DFT results

wurtzite AlN, titanium-on-aluminum substitution (Ti$_\text{Al}$), total magnetic moment 1 μB for q = 0 and 2 μB for q = -1
functional: HSE06
remark: such energies were too low in their lab check
E$_{opt}$ (vertical), electron photoionization to the conduction band from charge -1: 1.47 eV
vertical photoluminescence energy for hole capture at charge -1: 4.13 eV